Calculated properties

Task: estimate the PBEsol result for monoclinic Ge1 Hg2 Se2 Si1 (Pc).
Answer: mean distance from Ge to its 3 nearest neighbours 2.618 Å and mean distance from Si to its 3 nearest neighbours 2.482 Å